DFT results

* gas-phase ion-pair dissociation e⁻ + Sn(O)H → SnO⁺ + H⁻ + e⁻: PBE0-D3(BJ)//ωB97X-D3(BJ) (remark: not checked against measurements) thermochemical threshold Eth(0 K) 9.72 eV